First-principles data

* Zr4BS3 (Cmmm, orthorhombic): r²SCAN real part of the dielectric function at 633 nm -1.9, ε″(633 nm) 15